DFT results

compound, system, method, remark, energy (enthalpy) relative to AbBcA BaCcB stacking [meV per unit cell]
a bilayer of α-In2Se3 (fourfold side up) on α-In2Se3 (fourfold side down) in AbBcA AcBbA stacking, "under a vertical pressure of 0.5 GPa, sites lettered from the bottom, anions in capitals", HSE06-D3(BJ) on r2SCAN+rVV10 geometries, "not checked against measurements; a layer's own planes slip at some shifts, so it may keep its form only by symmetry; sensitive to the layer spacing, which this method didn't relax", 195.80